DFT results

According to scalar-relativistic MP2, the isolated neutral Be–Xe diatomic system (lowest-energy electronic solution found, head-on encounter, energy as E_CM) (remark: not checked against measurements) has a r_min(E = 1 eV) of 2.411 angstrom, a r_min(E = 3 eV) of 1.930 angstrom, a r_min(E = 10 eV) of 1.520 angstrom, a r_min(E = 30 eV) of 1.200 angstrom, a r_min(E = 100 eV) of 0.858 angstrom and a r_min(E = 300 eV) of 0.605 angstrom.
At the HISS level, V_O in a-Ga-Zn-O (Ga:Zn = 1:2) (remark: a learned potential made the glass; not checked against measurements; in r2SCAN it would probably ionise first at most sites; a larger cell would probably lower r2SCAN's barrier at some sites) shows a σ of the lowest one-hop vacancy barrier over sites, charge 0 of 0.70 eV.
At the HSE06 on r2SCAN geometries level, an O vacancy (charge +1; the missing O was bonded to 3 In; nearest metals In at 2.0 Å, In at 2.0 Å, In at 2.2 Å, Ga at 3.5 Å and Zn at 3.7 Å) in amorphous InGaZnO_x (In/Ga/Zn molar ratio 3/1/2) (remark: not checked against measurements; a learned potential made the glass; this form is never the stable one in HSE06) shows a standard deviation of the full EPR spectrum due to In, Ga and H hyperfine splittings of 219.3 mT, an rms width of the whole ESR spectrum from In, Ga and H hyperfine coupling with the dominant nucleus omitted of 97.2 mT and a spin participation number divided by the number of atoms in the cell (N ≈ 170) of 0.069.
According to HSE06 hybrid DFT, a neighbouring pair of Se vacancies in one Se sublayer of free-standing monolayer 1T-HfSe2 (remark: depends on the cell's size; not checked against measurements) has a pairing energy (isolated defects minus complex) for neutral defects of -0.28 eV.
According to HISS, a vacancy of Zn in wurtzite ZnO in P63mc (net spin 3 μB at charge +1 and 2 μB at charge 0) has a ΔQ in the one-dimensional configuration coordinate diagram (+1/0) of 2.93 amu^½ Å and a maximum displacement of any atom between the q = +1 and q = 0 geometries of 0.18 angstrom.
According to r2SCAN meta-GGA, an unsupported (010) film with a thickness of 1.17 nm, made of orthorhombic nickel monosilicide (NiSi) in Pnma (slab of 7 atomic layers, ordered O adlayer (3.5 atoms/nm²) on the top surface, 300 K, transport along [001]) (remark: not checked against measurements) has a ballistic conductance per unit width of 5.15 G₀/nm, a ballistic conductance per unit cross-sectional area of 0.341 ×10¹⁵ S/m², a ballistic G/A as a fraction of the bulk value of 0.680, a (σ/τ)/(σ/τ)_bulk at equal constant τ of 0.336 and a ballistic conductance relative to the clean film along the same crystal direction of 0.765.
At the HSE06 on r2SCAN+rVV10 geometries level, wurtzite-type GaN with magnesium substituted on 4.17% and niobium on 2.08% of the cation sites (zero external stress, random alloy modelled by one Ga45Mg2NbN48 SQS) (remark: this method missed its lab check) shows a calculated band gap E_g (counting any defect levels) of 3.2 eV.
At the HSE06 (partly with r2SCAN force constants) + T-matrix and Boltzmann transport level, a Sb atom occupying a P lattice site in zinc-blende aluminium phosphide in F-43m (neutral charge state, defect density 1×10²⁰ cm⁻³) (remark: the same calculation in r2SCAN missed its lab check) shows a phonon thermal conductivity at room temperature with the defect's mass mismatch but unchanged force constants of 46.9 W/(m K) and a lattice thermal conductivity κ_L at room temperature including only the force-constant perturbation of the defect of 88.5 W/(m K).
At the harmonic transition-state theory on RPBE//rev-vdW-DF2 level, the reaction CH3C(C)CH2* → CH2C(C)CH2* + H* on Mo/N-terminated β-Mo2N(001) shows a log10(k_1/s⁻¹), forward step, T = 200 °C of 8.9, a log10(k_1/s⁻¹), forward step, T = 300 °C of 9.5, a log10(k_1/s⁻¹), forward step, T = 400 °C of 10.0 and a log10 of the site-normalized backward rate constant in s⁻¹ at unit coverages, 300 °C of 5.4.
According to r2SCAN meta-GGA, the asymmetric 52.2° grain boundary (3 -4 0)/(2 -11 10) (Σ75) in bcc W has a largest Voronoi-vertex distance to the nearest nucleus of 2.26 angstrom.
At the DFT (PBEsol) level, the band of the antisymmetric Mo-F stretch of F bonded to Mo (mixed with the bend of OH bonded to two Al; 2 modes per cell) at the reacting site before the step O-H* + O-MoF5* → (O)2MoF4* + HF (earlier: MoF6 binds at O-H and loses F as HF) on hydroxylated α-Al2O3(0001) with a bridging OH density of 15.3 nm⁻² (cell area 1.4 nm²) (remark: not checked against measurements; less sure, as it couples to atoms that were held) shows an IR intensity per cell with the field normal to the surface of 8.8 km/mol.
According to r2SCAN+rVV10, initially unmodified, bare monoclinic HfO2(-111) in which 6.9 O per square nanometre have each given way to 2 Cl (1.31 nm² surface cell) (remark: a rebuilt layer, which a real surface needn't reach; from a provisional projection) has an average Hf-O back-bond ICOHP before surface modification (bonds that stay intact, surface Hf that receives 2 added Cl) of -4.17 eV and a mean ICOHP of remaining hafnium–oxygen back bonds after the modification at surface Hf attached to 2 added Cl of -4.72 eV.